When C on Al's site next to a vacancy of O in alpha-Al2O3 (R-3c) (charge 0, spin 1/2, about C1 symmetry, nucleus: Al with 6 O at 1.82 to 2.01 Å, 2.9 Å from the atom with the most spin) is calculated with hybrid DFT (HSE06) (remark: this charge is never the stable one), the ²⁷Al nuclear quadrupole coupling constant (NQCC) is 3.10 MHz, the quadrupole asymmetry parameter is 0.43, the integrated spin magnetization in the atom's Voronoi volume is 0.006 electrons, the s-orbital spin population in the atom's PAW sphere is 0.002 electrons, the p contribution to the site's PAW-sphere spin magnetisation is 0.003 electrons and the d-projected spin magnetization within the atom's PAW sphere is 0.001 electrons.